Calculated properties

At the LC-ωPBE-D3(BJ)/SMD//B3LYP-D4 level, Zr–O bond cleavage by F⁻ in the zirconium silicate cluster model Zr(OH)3-OSi(OH)3 in aqueous solution (pathway with the entering group first bound to the metal, at 1 M etchant with 3 more explicit waters) (remark: this method missed its lab check; the metal has fewer neighbors than in many solids, so may react far more easily than its film; the metal may hold too few waters; ωB97M-V's barriers on metals are below measured ones; forms with a further bridge, which can be much lower, were left out) shows a free energy of activation ΔG_act (25 °C, max. rise from reactants or any prior minimum) of 49.1 kJ/mol and a decadic logarithm of the Eyring–Polanyi rate per bond in s⁻¹ at 25 °C with etchant at 1 mol dm⁻³ of 4.2.
According to transition-state theory on optB88-vdW//r2SCAN+rVV10, the reaction MoCl5 → MoCl4* + Cl* at a full inhibitor layer of butanal (bound by butanal → C4H7O* + ½ H2; 3.8 per nm²) on bare Ru(0001) (1.57 nm² cell, gas at 10 Pa) (remark: not checked against measurements; a higher saddle may lie on the way; from a constrained structure, not a true saddle; the adsorbed precursor is ionized, so this holds only at about one per cell; the inhibitors move aside, over an unknown barrier; the top may be a constrained point on the way into the layer; with estimated vibrations) has a common logarithm of the forward reaction rate coefficient (per second, from the adsorbed state) at 400 °C of 10.9.
At the transition-state theory on ωB97M-V//r2SCAN+rVV10 level, tetrakis(dimethylamido)hafnium adsorbed on a full inhibitor layer of CF3COOH (bound by CF3COOH + NH2* → C2O2F3* + NH3; 3.4 per nm²), less one molecule per cell, on amorphous Si3N4 surface with 4.3 NH2 nm⁻² and 4.3 NH nm⁻² (supercell area 1.16 nm², p_gas = 10 Pa) (remark: not checked against measurements; one patch of a glass that a learned potential made; the slab has a lower form; with estimated vibrations) shows a log₁₀ of the equilibrium fractional surface coverage of the undissociated molecule at 250 °C, reactions excluded of -7.9.
At the HSE06 on r2SCAN+rVV10 geometries level, AbA/CaC/AbA/BcB-stacked 4-layer MoS2 (sites labeled bottom to top, uppercase for anions and lowercase for cations) (remark: not checked against measurements) shows a calculated bandgap of 1.52 eV.
According to DFT (r2SCAN), an In atom (bonded to 6 O; 3.24 Å from the defect) at interstitial H (charge -1; as a hydroxyl; nearest metals In at 2.6 Å, Ga at 2.7 Å, In at 2.7 Å, In at 2.7 Å and In at 2.8 Å) in amorphous In-Ga-Zn-O (In:Ga:Zn = 10:1:1) (remark: not checked against measurements; a learned potential made the glass; it may ionize in a larger cell; metals trap two of the electrons, and in HSE06 such forms are almost never as stable as charge +1; without the cell's charged background, about 0.2 eV higher per unit of positive charge; with the core hole its sign may differ) has an initial-state In 1s binding energy relative to the average for indium in the defect-free film of -0.32 eV and an initial-state In 1s core-level shift (CLS) from the same atom's binding energy in the pristine structure of 0.03 eV.
At the r2SCAN+rVV10 with HSE06 band edges level, Re on Mo's site in 2H-MoTe2 [P63/mmc] (with the pure elements as reservoirs) (remark: not checked against measurements) shows an energy of defect formation with the Fermi level at the gap centre of 1.17 eV and a lowest-formation-energy charge state at midgap of 1 e.
According to r2SCAN ΔSCF, the (Sn_Hf–N_O) defect complex in monoclinic HfO2 [P2_1/c, #14] (charge -1, on the O site with 4 Hf at 2.14 to 2.25 Å, atom: Sn with 6 O at 2.05 to 2.54 Å and 1 N at 2.06 Å, part of the defect) (remark: such values missed their lab check, which had only other elements) has a Sn 3d core-level shift with respect to Sn_Hf in the 0 charge state of -0.62 eV, a Sn 3d BE shift due to initial-state effects, relative to the Sn-on-Hf defect at q = 0 of -0.52 eV and a core-hole screening contribution to the Sn 3d binding-energy shift with respect to substitutional Sn_Hf with charge 0 of -0.10 eV.
At the ωB97M-V/SMD//B3LYP-D4 level, the second transition state in the aqueous cleavage of the Si-Si bond of SiH(OSiH3)(SiH3)-SiH3 (a cluster model of silicon's native oxide) by OH⁻ (3 further explicit waters, etchant at 1 mol/L, associative path; at this point: Si-Si breaks) shows a Si–Si(leaving group) Wiberg bond index of 0.15, an IAO charge on the central Si atom of 1.15 e and an intrinsic atomic orbital (IAO) charge of the departing silicon of -0.27 e.
According to DFT-PBEsol, Ce-doped t-ZrO2 (P42/nmc, 6.25% Ce on cation sites) (film constrained in plane to the (001) net of the polar phase, biaxially strained by -3%, own lowest-energy orientation, alloy modeled by one Zr30Ce2O64 SQS) (remark: not checked against measurements) has a mean high-frequency relative permittivity of 5.73.
At the scalar-relativistic r2SCAN level, an isolated pair of neutral Sr and Ir atoms (lowest electronic state found, spin-unrestricted) shows a ⟨S²⟩ at 0.35 Å of 3.77, a ⟨S²⟩ at 0.4 Å of 3.77, a ⟨S²⟩ at 0.45 Å of 0.76, a ⟨S²⟩ at 0.5 Å of 0.76, a ⟨S²⟩ at 0.6 Å of 0.75 and a ⟨S²⟩ at 0.7 Å of 0.75.
According to DFT (r2SCAN), wurtzite GaN with Zn on 16.7% of the cation sites and Ta on 8.33% of the cation sites (stress-free, one quasi-random Ga36Zn8Ta4N48 cell, uniform polarization reversal through the layered hexagonal structure) (remark: the same calculation in r2SCAN+rVV10 missed its lab check; real films switch at far lower fields) has a homogeneous-switching coercive field from the path's steepest slope, forward of 33.6 MV/cm and a backward-switching intrinsic E_c, from the steepest gradient of the energy–polarization path of 33.4 MV/cm.
At the ωB97M-V//ωB97X-D3(BJ) level, the gas-phase dissociative ionization e⁻ + GeCl3(OPh) → GeCl2(OPh) + Cl⁺ + 2 e⁻ (remark: not checked against measurements) shows an E_th (thermochemical, 0 K) of 16.84 eV.